gaseous TeHBr (name: bromohydridotellurium) was studied in G0W0@ωB97X-D3(BJ)//ωB97X-D3(BJ), where its binding energy of occupied level 1 (counted from the highest, with levels of like energy grouped) equals 8.6 eV.
gaseous V(O)H2 (name: dihydridooxovanadium) was studied in G0W0@ωB97X-D3(BJ)//ωB97X-D3(BJ) (remark: not checked against measurements), where its binding energy of occupied level 1 (counted from the highest, with levels of like energy grouped) equals 9.8 eV, its binding energy of occupied level 2 (counted from the highest, with levels of like energy grouped) equals 10.9 eV, its binding energy of occupied level 3 (counted from the highest, with levels of like energy grouped) equals 11.0 eV, its binding energy of occupied level 4 (counted from the highest, with levels of like energy grouped) equals 11.5 eV, its binding energy of occupied level 5 (counted from the highest, with levels of like energy grouped) equals 11.6 eV and its binding energy of occupied level 6 (counted from the highest, with levels of like energy grouped) equals 13.2 eV.
Within G0W0@ωB97X-D3(BJ)//ωB97X-D3(BJ), gaseous IrO2Br (name: bromodioxoiridium) (remark: not checked against measurements) is found to have a binding energy of occupied level 1 (counted from the highest, with levels of like energy grouped) of 10.2 eV, a binding energy of occupied level 2 (counted from the highest, with levels of like energy grouped) of 11.3 eV, a binding energy of occupied level 3 (counted from the highest, with levels of like energy grouped) of 11.5 eV, a binding energy of occupied level 4 (counted from the highest, with levels of like energy grouped) of 12.5 eV, a binding energy of occupied level 5 (counted from the highest, with levels of like energy grouped) of 13.1 eV and a binding energy of occupied level 6 (counted from the highest, with levels of like energy grouped) of 13.2 eV.
gaseous NbEtCl4 (name: tetrachloro(ethyl)niobium) was studied in G0W0@ωB97X-D3(BJ)//ωB97X-D3(BJ) (remark: not checked against measurements), where its binding energy of occupied level 1 (counted from the highest, with levels of like energy grouped) equals 10.3 eV, its binding energy of occupied level 2 (counted from the highest, with levels of like energy grouped) equals 11.1 eV, its binding energy of occupied level 3 (counted from the highest, with levels of like energy grouped) equals 11.5 eV, its binding energy of occupied level 4 (counted from the highest, with levels of like energy grouped) equals 11.9 eV, its binding energy of occupied level 5 (counted from the highest, with levels of like energy grouped) equals 12.0 eV and its binding energy of occupied level 6 (counted from the highest, with levels of like energy grouped) equals 12.4 eV.
gaseous RhHCl2 (name: dichlorohydridorhodium) was studied in G0W0@ωB97X-D3(BJ)//ωB97X-D3(BJ) (remark: not checked against measurements; a ground state's spin is unsure), where its binding energy of occupied level 1 (counted from the highest, with levels of like energy grouped) equals 10.1 eV, its binding energy of occupied level 2 (counted from the highest, with levels of like energy grouped) equals 10.7 eV, its binding energy of occupied level 3 (counted from the highest, with levels of like energy grouped) equals 11.2 eV, its binding energy of occupied level 4 (counted from the highest, with levels of like energy grouped) equals 11.3 eV, its binding energy of occupied level 5 (counted from the highest, with levels of like energy grouped) equals 11.6 eV and its binding energy of occupied level 6 (counted from the highest, with levels of like energy grouped) equals 12.3 eV.
gaseous CrOCl (name: chlorooxochromium) was studied in G0W0@ωB97X-D3(BJ)//ωB97X-D3(BJ) (remark: not checked against measurements), where its binding energy of occupied level 1 (counted from the highest, with levels of like energy grouped) equals 9.5 eV, its binding energy of occupied level 2 (counted from the highest, with levels of like energy grouped) equals 11.3 eV, its binding energy of occupied level 3 (counted from the highest, with levels of like energy grouped) equals 11.9 eV, its binding energy of occupied level 4 (counted from the highest, with levels of like energy grouped) equals 12.0 eV, its binding energy of occupied level 5 (counted from the highest, with levels of like energy grouped) equals 12.0 eV and its binding energy of occupied level 6 (counted from the highest, with levels of like energy grouped) equals 12.3 eV.
Within G0W0@ωB97X-D3(BJ)//ωB97X-D3(BJ), gaseous Co(allyl) (name: (allyl)cobalt) (remark: not checked against measurements) is found to have a binding energy of occupied level 1 (counted from the highest, with levels of like energy grouped) of 6.6 eV, a binding energy of occupied level 2 (counted from the highest, with levels of like energy grouped) of 7.2 eV, a binding energy of occupied level 3 (counted from the highest, with levels of like energy grouped) of 7.6 eV, a binding energy of occupied level 4 (counted from the highest, with levels of like energy grouped) of 7.7 eV, a binding energy of occupied level 5 (counted from the highest, with levels of like energy grouped) of 8.7 eV and a binding energy of occupied level 6 (counted from the highest, with levels of like energy grouped) of 8.9 eV.
Within G0W0@ωB97X-D3(BJ)//ωB97X-D3(BJ), gaseous Sr(OH)2 (name: dihydroxostrontium) is found to have a binding energy of occupied level 1 (counted from the highest, with levels of like energy grouped) of 9.4 eV.
Within G0W0@ωB97X-D3(BJ)//ωB97X-D3(BJ), gaseous WH2Cl (name: chlorodihydridotungsten) (remark: not checked against measurements) is found to have a binding energy of occupied level 1 (counted from the highest, with levels of like energy grouped) of 8.6 eV, a binding energy of occupied level 2 (counted from the highest, with levels of like energy grouped) of 8.9 eV, a binding energy of occupied level 3 (counted from the highest, with levels of like energy grouped) of 9.1 eV, a binding energy of occupied level 4 (counted from the highest, with levels of like energy grouped) of 11.4 eV, a binding energy of occupied level 5 (counted from the highest, with levels of like energy grouped) of 11.7 eV and a binding energy of occupied level 6 (counted from the highest, with levels of like energy grouped) of 12.2 eV.
Within G0W0@ωB97X-D3(BJ)//ωB97X-D3(BJ), gaseous Ir(CO)(CNMe) (name: carbonyl(methyl isocyanide)iridium) (remark: not checked against measurements) is found to have a binding energy of occupied level 1 (counted from the highest, with levels of like energy grouped) of 7.1 eV, a binding energy of occupied level 2 (counted from the highest, with levels of like energy grouped) of 7.6 eV, a binding energy of occupied level 3 (counted from the highest, with levels of like energy grouped) of 7.9 eV, a binding energy of occupied level 4 (counted from the highest, with levels of like energy grouped) of 8.0 eV, a binding energy of occupied level 5 (counted from the highest, with levels of like energy grouped) of 8.2 eV and a binding energy of occupied level 6 (counted from the highest, with levels of like energy grouped) of 8.7 eV.
gaseous AlClBr2 (name: dibromochloroaluminium) was studied in G0W0@ωB97X-D3(BJ)//ωB97X-D3(BJ), where its binding energy of occupied level 1 (counted from the highest, with levels of like energy grouped) equals 11.2 eV.
Within G0W0@ωB97X-D3(BJ)//ωB97X-D3(BJ), gaseous Si(NMe2)(OEt) (name: (dimethylamido)(ethoxo)silicon) is found to have a binding energy of occupied level 1 (counted from the highest, with levels of like energy grouped) of 8.7 eV, a binding energy of occupied level 2 (counted from the highest, with levels of like energy grouped) of 9.0 eV, a binding energy of occupied level 3 (counted from the highest, with levels of like energy grouped) of 11.2 eV, a binding energy of occupied level 4 (counted from the highest, with levels of like energy grouped) of 11.6 eV, a binding energy of occupied level 5 (counted from the highest, with levels of like energy grouped) of 13.1 eV and a binding energy of occupied level 6 (counted from the highest, with levels of like energy grouped) of 13.5 eV.